Simulation summary

Calculations on the recoil ejection of Mo from the surface of bare β-Mo2N(001) (single trajectory, Mo bonded to 2 N atoms of the slab and 0.43 Å lower than the highest atom, given 7.835 eV of kinetic energy along the outward normal, 1.44 nm² supercell, T = 0 K) with r²SCAN molecular dynamics yield a restoring force on Mo at 162.01 fs of 0.43 eV/Å and a restoring force on Mo at 206.92 fs of 0.22 eV/Å.